Formula; Case; Theory; Remark; Result
AlCl/Co(0001) adsorption system; -; RPBE//rev-vdW-DF2; the same calculation in rev-vdW-DF2 missed its lab check; "chemisorption or physisorption energy (negative if bound) -2.24 eV; formation energy, ΔE_form, using solid Al, HCl gas and H2 gas as references -1.90 eV"
HfCl4 on m-HfO2(-111) bearing 2.3 singly coordinated OH, 2.3 bridging OH and 2.3 molecular H2O per nm²; not dissociated, surface concentration 0.76E14 cm-2; r2SCAN+rVV10; "not checked against measurements; a bond of the surface opens"; E_slab+ads − E_slab − E_ads,free -2.85 eV
C2H4 adsorbed on Si(110)-(1×1)-H with monolayer H termination of the top Si atoms; not dissociated, surface concentration 0.80E14 cm-2; ωB97M-V//r2SCAN+rVV10; "not checked against measurements; at best metastable, as a reacted form is lower in r2SCAN+rVV10"; E_slab+ads − E_slab − E_ads,free -0.19 eV
adsorbed SiCl4 on bare W(110); not dissociated, surface concentration 0.88E14 cm-2; vdW-DF2; "the same calculation in r2SCAN+rVV10 missed its lab check; at best metastable, as a reacted form is lower in r2SCAN+rVV10"; E_slab+ads − E_slab − E_ads,free -0.38 eV
adsorbed C2H6 on a fluorinated monoclinic ZrO2 (-111) surface carrying 18.0 F atoms per nm²; not dissociated, surface concentration 0.75E14 cm-2; rev-vdW-DF2//r2SCAN+rVV10; "not checked against measurements; the surface is metastable, as it has a lower form"; E_slab+ads − E_slab − E_ads,free -0.20 eV
BCl3 adsorbed on the clean, buckled-dimer Ge(100)-p(2×2) surface; not dissociated, surface concentration 0.78E14 cm-2; RPA@PBEsol//r2SCAN+rVV10; "not checked against measurements; partly dissociated, with a bond stretched by over 18%; at best metastable, as a reacted form is lower in r2SCAN+rVV10"; E_slab+ads − E_slab − E_ads,free -0.79 eV
aniline adsorbed on bare β-Si3N4(0001); not dissociated, surface concentration 0.67E14 cm-2; rev-vdW-DF2//r2SCAN+rVV10; "not checked against measurements; the surface is metastable, as it has a lower form"; E_slab+ads − E_slab − E_ads,free -3.81 eV
CO on the Si-terminated (111) surface of C54-phase TiSi2; -; RPBE//rev-vdW-DF2; the same calculation in rev-vdW-DF2 missed its lab check; "chemisorption or physisorption energy (negative if bound) -0.90 eV; energy of formation from CH4(g), H2O(g) and H2(g) 1.82 eV"
MoF3/Mo(110) adsorption system; -; RPBE//rev-vdW-DF2; "the same calculation in rev-vdW-DF2 missed its lab check; some starts fell apart, so it may be short-lived"; "chemisorption or physisorption energy (negative if bound) -3.05 eV; formation energy, ΔE_form, using solid Mo, HF gas and H2 gas as references -2.10 eV"
SiH2(NHtBu)2 adsorbed on hydroxylated hexagonal La2O3(0001), with 10.0 OH per nm²; not dissociated, surface concentration 0.83E14 cm-2; r2SCAN+rVV10; "not checked against measurements; one of several forms of this termination; the surface is metastable, as it has a lower form; a bond of the surface opens"; E_slab+ads − E_slab − E_ads,free -1.25 eV
iPrCpH adsorbed on α-cristobalite SiO2(101) with 4.9 single silanols per nm²; not dissociated, surface concentration 0.61E14 cm-2; HSE06-D3//r2SCAN+rVV10; the same calculation in r2SCAN+rVV10 missed its lab check; E_slab+ads − E_slab − E_ads,free -0.83 eV
Al(N(CH3)2)F2(ads) on IrAl(110) terminated by a mixed Al/Ir layer; -; optB88-vdW//rev-vdW-DF2; the same calculation in rev-vdW-DF2 missed its lab check; "chemisorption or physisorption energy (negative if bound) -2.73 eV; ΔE_form, energy zero set by solid Al and CH4, NH3, HF and H2 gases -4.06 eV"
substrate-free MoS2 monolayer with sulfur vacancies on 1/16 of its top-face S sites and adsorbed Cl2; not dissociated, surface concentration 0.72E14 cm-2; ωB97M-V//r2SCAN+rVV10; "not checked against measurements; at best metastable, as a reacted form is lower in r2SCAN+rVV10"; E_slab+ads − E_slab − E_ads,free -0.16 eV
O2 adsorbed on Ru(0001) precovered with 1.3 chd per nm²; 1.59 nm² cell, chd: 1,3-cyclohexadiene; rev-vdW-DF2; "this method missed its lab check on clean surfaces; an adsorbed state may be short-lived; the search may have missed a lower arrangement of the layer"; chemisorption or physisorption energy (negative if bound) -2.35 eV
GeCl4 adsorbate on a fluorinated α-Al2O3(0001) slab, 15.3 bridging F atoms/nm²; not dissociated, surface concentration 0.73E14 cm-2; rev-vdW-DF2//r2SCAN+rVV10; not checked against measurements; E_slab+ads − E_slab − E_ads,free -0.29 eV
CO2 on an initially clean, non-crystalline InGaZnO4 surface; not dissociated, surface concentration 0.86E14 cm-2; r2SCAN+rVV10; "not checked against measurements; one small patch, and a learned potential made the glass; a bond of the surface opens"; E_slab+ads − E_slab − E_ads,free -1.34 eV
BHCl2/Ni(111) adsorption system; -; optB88-vdW//rev-vdW-DF2; the same calculation in rev-vdW-DF2 missed its lab check; "chemisorption or physisorption energy (negative if bound) -1.43 eV; energy of formation from HCl(g), BH3(g) and H2(g) -3.21 eV"
SiMe3(NHSiMe3) adsorbed on bare Rh(111); not dissociated, surface concentration 1.01E14 cm-2; rev-vdW-DF2; "the same calculation in r2SCAN+rVV10 missed its lab check; at best metastable, as a reacted form is lower in r2SCAN+rVV10"; E_slab+ads − E_slab − E_ads,free -0.84 eV
SiHCl3 on an AlN(0001) slab with NH2 on three out of four top Al atoms and NH3 on the others; not dissociated, surface concentration 1.00E14 cm-2; RPBE-D3//r2SCAN+rVV10; "not checked against measurements; the slab has an unscreened polarization field"; E_slab+ads − E_slab − E_ads,free -0.37 eV
Cl adatom on the Ir(111) surface with an initial O areal density of 9.7 nm⁻²; periodic surface cell of 1.03 square nanometres; r2SCAN+rVV10//rev-vdW-DF2; "the same calculation in rev-vdW-DF2 missed its lab check on clean surfaces; the layer rearranges into a higher form than its reference, and a lower one may exist; the search may have missed a lower arrangement of the layer"; "chemisorption or physisorption energy (negative if bound) -2.56 eV; E_ads − E_ads(clean surface), positive if weaker 0.84 eV"
adsorbed CO2 on the Mo–Si-terminated t-MoSi2(110) surface (t = tetragonal); -; RPBE//rev-vdW-DF2; the same calculation in rev-vdW-DF2 missed its lab check; "chemisorption or physisorption energy (negative if bound) -0.01 eV; energy of formation from H2O(g), CH4(g) and H2(g) 2.01 eV"
SiCl3OC(CH3)(CHC(CH3)(O)) adsorbed on Si-terminated MnP-type RhSi(011) (axes b < a < c); -; optB88-vdW//rev-vdW-DF2; "the same calculation in rev-vdW-DF2 missed its lab check; a lower, chelated state may have been missed"; "chemisorption or physisorption energy (negative if bound) -2.31 eV; formation energy with gas-phase CH4, H2O, SiH4, HCl and H2 molecules as reference -0.03 eV"
NbCp(CO)4 adsorbed on Si-terminated NbSi2(10-12); -; rev-vdW-DF2; "this method missed its lab check; some starts fell apart, so it may be short-lived"; "chemisorption or physisorption energy (negative if bound) -1.59 eV; formation energy relative to Nb(s), CH4(g), H2O(g) and H2(g) 11.34 eV"
InMe3 adsorbed on a free monolayer of WS2; not dissociated, surface concentration 0.72E14 cm-2; rev-vdW-DF2//r2SCAN+rVV10; not checked against measurements; E_slab+ads − E_slab − E_ads,free -0.51 eV